{"compound": "Nb2AsP", "space_group": "Imm2", "system": "(100) surface, 10.2 Å film", "method": "revPBE", "remark": "doubtful: it includes the strain energy of another functional's geometry", "specific surface energy [J m-2]": 2.17}
{"compound": "wurtzite AlN", "space_group": "P63mc", "system": "(11-20) surface, 6.3 Å film", "method": "vdW-DF-cx", "remark": "doubtful: it includes the strain energy of another functional's geometry", "specific surface energy [J m-2]": 2.75}
{"compound": "BiSeCl(010) surface", "space_group": "No. 62", "system": "d_slab = 4.2 Å", "method": "PBE", "specific surface energy [J m-2]": 0.18}
{"compound": "LaOs2Si2(100) surface", "space_group": "No. 139", "system": "d_slab = 8.4 Å", "method": "r2SCAN", "specific surface energy [J m-2]": 2.28}
{"compound": "rammelsbergite (NiAs2)", "space_group": "No. 58", "system": "(010) facet, d_slab = 14.4 Å", "method": "PBEsol", "specific surface energy [J m-2]": 1.16}
{"compound": "Ti5VN6(100) surface", "space_group": "No. 12", "system": "d_slab = 12.6 Å", "method": "PBEsol", "specific surface energy [J m-2]": 1.31}
{"compound": "FeCoNi(100) surface", "space_group": "No. 107", "system": "d_slab = 3.7 Å", "method": "PBE", "specific surface energy [J m-2]": 2.35}
{"compound": "EuMg2Bi2(0001) surface", "space_group": "No. 164", "system": "d_slab = 15.3 Å", "method": "r2SCAN+D4", "remark": "doubtful: it includes the strain energy of another functional's geometry", "specific surface energy [J m-2]": 0.61}
{"compound": "ordered Hf0.25Zr0.75(0001) surface", "space_group": "No. 194", "system": "d_slab = 10.2 Å", "method": "PW91", "remark": "doubtful: it includes the strain energy of another functional's geometry", "specific surface energy [J m-2]": 1.63}
{"compound": "ZrO2", "space_group": "P42/nmc", "system": "(100) surface, 3.6 Å film", "lab value": "ZrO2 (tetragonal, P42/nmc): mean surface energy 0.9 J/m² (nanostructure, surface enthalpy, nanocrystalline samples, area from XRD crystallite size, oxide melt solution calorimetry)", "method": "LDA", "remark": "doubtful: it includes the strain energy of another functional's geometry", "specific surface energy [J m-2]": 1.16}
{"compound": "TiIrO4(010) surface", "space_group": "No. 65", "system": "d_slab = 6.5 Å", "method": "MACE-MPA-0 (machine-learned potential)", "specific surface energy [J m-2]": 0.57}
{"compound": "Pt2GaSb(100) surface", "space_group": "No. 31", "system": "d_slab = 5.7 Å", "method": "PBE", "remark": "doubtful: it includes the strain energy of another functional's geometry", "specific surface energy [J m-2]": 0.99}
{"compound": "AuAg3", "space_group": "P63/mmc", "system": "(0001) surface, 4.7 Å film", "method": "PBEsol", "specific surface energy [J m-2]": 0.96}
{"compound": "HfTaSi(010) surface", "space_group": "No. 46", "system": "d_slab = 9.5 Å", "method": "r2SCAN", "remark": "doubtful: it includes the strain energy of another functional's geometry", "specific surface energy [J m-2]": 3.19}
{"compound": "L12 LaPd3(111) surface", "system": "d_slab = 4.8 Å", "method": "r2SCAN", "remark": "doubtful: it includes the strain energy of another functional's geometry", "specific surface energy [J m-2]": 1.08}
{"compound": "RuNi", "space_group": "P4/mmm", "system": "(101) surface, 4.2 Å film", "method": "BLYP", "remark": "doubtful: it includes the strain energy of another functional's geometry", "specific surface energy [J m-2]": 1.52}
{"compound": "Y2O3", "space_group": "R-3c", "system": "(0001) surface, 10.1 Å film", "lab value": "Y2O3 (cubic, Ia-3): mean surface energy 1.66 J/m² (surface enthalpy)", "method": "PW91", "remark": "doubtful: it includes the strain energy of another functional's geometry", "specific surface energy [J m-2]": 1.38}
{"compound": "hcp Zn", "space_group": "P63/mmc", "system": "(0001) surface, 21.6 Å film", "lab value": "surface energy 0.4 J/m² (single crystal, (0001) face, 298 K, approximate value, cleavage)", "method": "r2SCAN", "remark": "doubtful: it includes the strain energy of another functional's geometry", "specific surface energy [J m-2]": 0.43}
{"compound": "RuCoAl2(110) surface", "space_group": "No. 123", "system": "d_slab = 8.2 Å", "method": "PW91", "remark": "doubtful: it includes the strain energy of another functional's geometry", "specific surface energy [J m-2]": 2.14}
{"compound": "ordered K0.5Na0.5I(11-20) surface", "space_group": "No. 166", "system": "d_slab = 7.1 Å", "method": "PET-MAD-S 1.6 (machine-learned potential)", "specific surface energy [J m-2]": 0.22}
{"compound": "AlB2N2P", "space_group": "Imm2", "system": "(100) surface, 7.7 Å film", "method": "r2SCAN", "remark": "doubtful: it includes the strain energy of another functional's geometry", "specific surface energy [J m-2]": 1.40}
{"compound": "Cs2NiO2", "space_group": "I4/mmm", "system": "(110) surface, 9.2 Å film", "method": "MACE-MPA-0 (machine-learned potential)", "specific surface energy [J m-2]": 0.12}
{"compound": "rhombohedral Sb(11-20) surface", "system": "d_slab = 10.9 Å", "method": "PBEsol", "remark": "doubtful: it includes the strain energy of another functional's geometry", "specific surface energy [J m-2]": 0.48}
{"compound": "Cu2InAlO4", "space_group": "C2/m", "system": "(010) surface, 7.6 Å film", "method": "PBE", "remark": "doubtful: it includes the strain energy of another functional's geometry", "specific surface energy [J m-2]": 0.75}
{"compound": "Rb3Bi", "space_group": "P63/mmc", "system": "(0001) surface, 11.6 Å film", "method": "optB86b-vdW", "remark": "doubtful: it includes the strain energy of another functional's geometry", "specific surface energy [J m-2]": 0.22}
{"compound": "Si2CGe(100) surface", "space_group": "No. 31", "system": "d_slab = 8.6 Å", "method": "PET-OMat-S (machine-learned potential)", "specific surface energy [J m-2]": 1.03}
{"compound": "TaVC2", "space_group": "P4/mmm", "system": "(110) surface, 10.9 Å film", "method": "PBEsol", "remark": "doubtful: it includes the strain energy of another functional's geometry", "specific surface energy [J m-2]": 1.79}
{"compound": "Li4Ag2PbBi", "space_group": "R3m", "system": "(11-20) surface, 4.7 Å film", "method": "PBE+D3(BJ)", "remark": "doubtful: it includes the strain energy of another functional's geometry", "specific surface energy [J m-2]": 0.86}
{"compound": "YN(001) surface", "space_group": "No. 225", "system": "d_slab = 9.6 Å", "method": "PBE", "remark": "doubtful: it includes the strain energy of another functional's geometry", "specific surface energy [J m-2]": 0.91}
{"compound": "Co2AlSi2(0001) surface", "space_group": "No. 164", "system": "d_slab = 18.5 Å", "method": "PBE", "specific surface energy [J m-2]": 1.60}
{"compound": "SrAg2As2", "space_group": "P4/nmm", "system": "(100) surface, 8.8 Å film", "method": "revPBE+D3(BJ)", "specific surface energy [J m-2]": 1.26}
{"compound": "Co2Pd(001) surface", "space_group": "No. 71", "system": "d_slab = 7.9 Å", "method": "PBEsol", "specific surface energy [J m-2]": 2.78}